Computed values

BaSrAlGa3O8 (space group No. 143) / r2SCAN / mean high-frequency relative permittivity 3.165 / long-wavelength index of refraction (isotropic average) 1.779 / optical anisotropy Δn (ne − no) -0.053
BaSrPdPtH8 (space group Cm) / PBEsol / mean high-frequency relative permittivity 5.533 / long-wavelength index of refraction (isotropic average) 2.352
CaZn4Se4Te (space group No. 44), +1.5% shear strain between [100] and [010] / PBEsol (remark: doubtful) / mean high-frequency relative permittivity 7.077 / long-wavelength index of refraction (isotropic average) 2.660
Na2PdSe2 (space group Cmc21) / r2SCAN / mean high-frequency relative permittivity 7.274 / long-wavelength index of refraction (isotropic average) 2.697
Li3BiSe3S (space group No. 8) / PBEsol (remark: doubtful) / mean high-frequency relative permittivity 9.184 / long-wavelength index of refraction (isotropic average) 3.030
InGa6P7 (space group R3m), at 2 GPa / PBEsol (remark: doubtful) / mean high-frequency relative permittivity 10.63 / long-wavelength index of refraction (isotropic average) 3.260
CaTlO6Br (space group No. 149) / PBEsol (remark: doubtful) / mean high-frequency relative permittivity 4.497 / long-wavelength index of refraction (isotropic average) 2.121
Cs2S2O5 (space group No. 1) / r2SCAN / mean high-frequency relative permittivity 2.352 / long-wavelength index of refraction (isotropic average) 1.534
Li4IClBr2 (space group No. 82) / LDA / mean high-frequency relative permittivity 2.906 / long-wavelength index of refraction (isotropic average) 1.705 / optical anisotropy Δn (ne − no) 0.001
CsK3Au2Sb2 (space group No. 6) / r²SCAN+D3(BJ)-ATM (remark: doubtful) / mean high-frequency relative permittivity 6.687 / long-wavelength index of refraction (isotropic average) 2.586
NaSc2NbO6 (space group No. 146) / EV93 / mean high-frequency relative permittivity 4.385 / long-wavelength index of refraction (isotropic average) 2.094 / optical anisotropy Δn (ne − no) -0.066
InAl4Sb5 (space group No. 44) / PBEsol (remark: doubtful) / mean high-frequency relative permittivity 12.79 / directionally averaged lattice thermal conductivity κL at 300 K 15.21 W/mK / directionally averaged lattice thermal conductivity at 300 K without isotope scattering 15.34 W/mK / long-wavelength index of refraction (isotropic average) 3.577